Zr2SiGe [Pmn21], (100) surface, 5.7 Å film
functional: r2SCAN+D3(BJ)
electronic DOS in a window of about ±0.2 eV centered on the Fermi energy: 0.321 states/eV per atom

HfTiMo2Si4 [C2/m], (100) surface, 18.8 Å film
functional: PBEsol
remark: doubtful
electronic DOS in a window of about ±0.2 eV centered on the Fermi energy: 0.370 states/eV per atom

rubidium palladium silver fluoride (Rb₂PdAgF₆) [I4/mmm]
functional: r2SCAN
electronic DOS in a window of about ±0.2 eV centered on the Fermi energy: 0.361 states/eV per atom

Hf₂CN [Pmmn], (010) surface plane, 9.2 Å thin film
functional: PBEsol
electronic DOS in a window of about ±0.2 eV centered on the Fermi energy: 0.123 states/eV per atom

iridium copper germanide (IrCuGe₂) [Pnnm]
functional: PBEsol
electronic DOS in a window of about ±0.2 eV centered on the Fermi energy: 0.358 states/eV per atom

manganese cobalt silicide (MnCoSi) [Pnma], (100) surface plane, 8.4 Å thin film
functional: BLYP
electronic DOS in a window of about ±0.2 eV centered on the Fermi energy: 0.782 states/eV per atom
spin polarization around the Fermi energy: -26.90 %
largest local magnetic moment (spin contribution): 3.487 μ_B

NiCu3 [R-3m]
functional: PBE
electronic DOS in a window of about ±0.2 eV centered on the Fermi energy: 0.496 states/eV per atom
⟨v_F⟩: 5.610 10⁵ m/s

Ir-Cu-Al compound IrCuAl₂ [P4/mmm], (110) surface plane, 12.6 Å thin film
functional: LDA (VWN)
remark: doubtful
electronic DOS in a window of about ±0.2 eV centered on the Fermi energy: 0.360 states/eV per atom